* Ba3SrAu4Sn4 (C2/m): DFT (PBEsol) (remark: doubtful: the cell and its end members may not have kept one structure) energy of mixing from BaAuSn and SrAuSn in the P63/mmc structure 6.606 meV/atom